Calculated properties

When a surface F atom (bonded to Zn; 2.4 Å below the adsorbate-free surface's top heavy atom) beside reacted SiCl4 (split into Cl3Si (on O) and Cl (on Zn)) on fluorinated wurtzite-phase ZnO(10-10) carrying 11.9 F/nm² (coverage = 0.75/nm2) is calculated with r2SCAN+rVV10 (remark: the surface is metastable, as it has a lower form; other products may be lower), the interatomic distance between bonded F and Zn atoms is 2.06 angstrom.